Simulation summary

The reaction Hf(NMe2)4 → Hf(NMe2)3* + NMe2* (Hf(NMe2)4 = tetrakis(dimethylamido)hafnium) at a full inhibitor layer of hexanethiol (bound by HexSH → C6H13S* + ½ H2; 5.7 per nm²), less one molecule per cell, on clean Ru(0001) surface (1.57 nm² cell, gas at 10 Pa) was studied in transition-state theory on rev-vdW-DF2//r²SCAN+rVV10 (remark: not checked against measurements; a structure isn't fully relaxed; from a constrained structure, not a true saddle; the final products' energy is unknown; with estimated vibrations), where its log10 of the net rate per site in s⁻¹ at 150 °C, ignoring competing reactions equals -80.9, its log10 of the net rate per site in s⁻¹ at 250 °C, ignoring competing reactions equals -66.7 and its log10 of the net rate per site in s⁻¹ at 350 °C, ignoring competing reactions equals -57.1. Within transition-state theory on ωB97M-V//r²SCAN+rVV10, the reaction OH* + EtOH → OEt* + H2O (EtOH = ethanol) on β-Si3N4(0001) with 6.0 OH and 6.0 NH per nm² (1.50 nm² cell, gas at 10 Pa) (remark: r2SCAN+rVV10 missed its lab check on sticking probabilities; the slab has a lower form) is found to have a log10 of the net rate per site in s⁻¹ at 150 °C, ignoring competing reactions of -18.5, a log10 of the net rate per site in s⁻¹ at 250 °C, ignoring competing reactions of -15.0, a log10 of the net rate per site in s⁻¹ at 350 °C, ignoring competing reactions of -12.7 and a log10 of the net rate per site in s⁻¹ at 450 °C, ignoring competing reactions of -10.9.